Calculated properties

When F on N's site next to Sc on Ga's site in wurtzite GaN [P63mc] (net spin 1 μB at charge +1 and 0 μB at charge 0) is calculated with r2SCAN + one-dimensional multiphonon theory with HSE06 coupling (remark: one charge is never the lowest (negative U); it has rearranged away from the named sites; near or past the s-wave limit, so it only shows fast capture; such values missed their lab check badly, and real capture can be far faster), the direct MPE electron capture cross section at room temperature (initial charge +1) is 2.3e-13 cm².

When a N atom occupying an O lattice site in HZO [#7] (on the O sublattice with 1 Hf and 2 Zr neighbours, average bond length 2.11 Å, total magnetization 0 μB for q = +3 and 1 μB for q = +2, in a metastable structure at q = +2) is calculated with HSE06 + one-dimensional multiphonon theory (remark: it has rearranged away from the named sites; a lower electronic state was found; the carrier changes its orbital on the way; one vibration describes it poorly; from an extrapolated curve; near or past the s-wave limit, so it only shows fast capture; such values missed their lab check badly, and real capture can be far faster), the direct MPE electron capture cross section at room temperature (initial charge +3) is 1.5e-12 cm², the direct MPE electron capture cross section at 150 K (initial charge +3) is 3.2e-12 cm², the direct MPE electron capture cross section at 450 K (initial charge +3) is 9.1e-13 cm², the electron capture coefficient Cn at room temperature by direct multiphonon capture, initial charge state +3 is 1.3e-05 cm³/s and the activation energy of the electron capture cross-section near 300 K, charge state +3 is -0.03 eV.

We ran r2SCAN + one-dimensional multiphonon theory with HSE06 coupling on Si on Hf's site next to a vacancy of O in monoclinic HfO2 [P21/c] (on the O site with 3 Hf neighbours at a mean 2.08 Å, net spin 1 μB at charge +1 and 0 μB at charge 0, in a metastable form at charge +1) (remark: one charge is never the lowest (negative U); near or past the s-wave limit, so it only shows fast capture; depends on where the coupling is taken; such values missed their lab check badly, and real capture can be far faster) and found that its direct MPE electron capture cross section at room temperature (initial charge +1) is 7.9e-14 cm².

When interstitial Mo in α-Al2O3 [R-3c] (net spin 1 μB at charge -1 and 0 μB at charge -2) is calculated with DD-r2SCAN + one-dimensional multiphonon theory with HSE06 coupling (remark: one charge is never the lowest (negative U); such values missed their lab check badly, and real capture can be far faster), the direct MPE electron capture cross section at room temperature (initial charge -1) is 1.6e-19 cm².